Calculated properties

r²SCAN molecular dynamics predicts that the recoil ejection of Ga from the surface of clean GaN(10-10) (PKA: Ga with 3 Ga–N bonds to the surface, depth from topmost atom: 0.26 Å, E_PKA = 10.3 eV, direction: outward normal, cell: 0.99 nm², temperature: 0 K, one trajectory) has a maximum force opposing ejection of the Ga atom of 4.72 eV/Å, an outward z-displacement of Ga at max. force of 0.87 Å, an ejection angle from the surface normal as the Ga clears the surface of 20 °, an E_kin,∥(Ga) on clearing the surface of 0.13 eV, a total kinetic energy of the slab atoms at the moment the Ga comes clear of 0.47 eV and a maximum substrate atom displacement at the moment of Ga escape of 0.49 Å.
r²SCAN molecular dynamics predicts that the recoil ejection of Ga from the surface of clean In0.5Ga0.5As(110) (θ = 25° from the outward normal, φ random over open azimuths, Ga with 3 Ga-As surface bonds sitting 0.84 Å beneath the highest atom, ER = 7.027 eV, 1.46 nm² cell, T = 0 K, one trajectory) has a maximum force opposing ejection of the Ga atom of 2.50 eV/Å, an outward z-displacement of Ga at max. force of 1.01 Å, an ejection angle from the surface normal as the Ga clears the surface of 46 °, an E_kin,∥(Ga) on clearing the surface of 0.79 eV, a total kinetic energy of the slab atoms at the moment the Ga comes clear of 0.24 eV and a maximum substrate atom displacement at the moment of Ga escape of 0.73 Å.